At the r2SCAN level, ZrTaNb2N4 (space group P-6m2) shows an average volume per atom of 11.0 Å3/atom.
At the PBE level, WSiC2 (space group P3m1) shows a density of states within about 0.2 eV of the Fermi energy of 0.336 states/eV per atom.
At the MACE-MPA-0 (machine-learned potential) level, Ca3ZnO4 (space group Imm2) shows a formation enthalpy of -2.60 eV/atom.
According to PBEsol, olivine dimagnesium silicate (under 4.5 GPa) has a calculated E_g of 4.92 eV. Experimentally, Mg2SiO4 (forsterite, Pnma) at ambient pressure has an optical gap of 7.5 eV (single crystal, onset of absorption, possibly excitonic, band gap may be higher, optical transmission).
At the HSEsol level, ScAlN2 (space group R-3m) shows a calculated E_g of 1.86 eV.
At the PBEsol level, Ag2GaAlO4 (space group C2/m) (under 5 GPa) shows a distance from oxygen to the furthest atom in its first coordination sphere of 1.983 angstrom and a relative volume change of -3.085 %.
According to LDA, trititanium aluminide (Ti3Al) (space group P63/mmc) ([0001], [1-100] shear strain component = +3.6%) (remark: without LO-TO splitting) has an ω_max(Γ) of 331 cm-1.
According to PBEsol, 8H-ZnS (space group P63mc) (-1% biaxial strain in the (0001) plane) has a strain component in the direction normal to (0001) of 0.666 %.